Calculated properties

Al7BN8 in Cm | HSE | formation energy: -1.35 eV per atom